Simulation summary

Co4NbTa (R-3m), under biaxial strain of +3% in the (0001) plane | PBEsol | a-axis lattice constant: 4.833 Å | cell length c: 22.54 Å | crystal density: 11.13 g cm⁻³ | ⟨dNN⟩: 2.463 Å | minimum first-shell coordination distance d_min of Nb: 2.720 Å | maximum distance from Nb to its first-shell neighbors: 2.930 Å
RuPbO4 (Cmmm), at p = 8 GPa | PBE | a-axis lattice constant: 6.734 Å | b: 6.721 Å | cell length c: 3.264 Å | crystal density: 8.370 g cm⁻³ | ⟨dNN⟩: 2.001 Å | minimum first-shell coordination distance d_min of Pb: 2.166 Å
TiHf3Te8 (P2/m), under biaxial strain of +1.5% in the (001) plane | PBE+D3(BJ) | a-axis lattice constant: 6.760 Å | b: 3.893 Å | cell length c: 12.87 Å | crystal density: 7.867 g cm⁻³ | ⟨dNN⟩: 2.838 Å | minimum first-shell coordination distance d_min of Ti: 2.793 Å
Co2Zr (Fd-3m) | PBEsol | a-axis lattice constant: 6.809 Å | crystal density: 8.800 g cm⁻³ | ⟨dNN⟩: 2.546 Å | minimum first-shell coordination distance d_min of Zr: 2.823 Å | maximum distance from Zr to its first-shell neighbors: 2.948 Å [expt.: a = 6.95 Å (C15), density = 8.46 g/cm³]